First-principles data

[DFT (PBEsol)] single W adatom on a pseudomorphic Nb bilayer on W(110) (remark: not checked against measurements; the added element's arrangement is assumed): activation energy for adatom hopping along the easiest direction = 0.387 eV
[RPBE] single Cu adatom on Mo(110) with 0.25 ML Ta substituted into the top layer (remark: not checked against measurements; the added element's arrangement is assumed): activation energy for adatom hopping along the easiest direction = 0.317 eV
[RPBE] single Ta atom adsorbed on Ru(0001) (remark: the same calculation in r2SCAN+rVV10 missed its lab check on barriers): activation energy for adatom hopping along the easiest direction = 0.507 eV
[RPBE] isolated Au adatom on Cu(111) under 1.5% biaxial tensile strain (remark: not checked against measurements): activation energy for adatom hopping along the easiest direction = 0.067 eV